Calculated properties

compound & space group & system & method & unit-cell parameter a [Å] & unit-cell parameter b [Å] & lattice parameter c [Å] & volumetric mass density [g cm⁻³] & average nearest-neighbor distance [Å] & minimum first-shell distance around Bi [Å] \\
\hline
In₂PtBi₂ & C2/c & (001) in-plane biaxial strain of +3.6% & DFT-PBE & 12.49 & 6.802 & 6.362 & 10.35 & 2.870 & 2.947 \\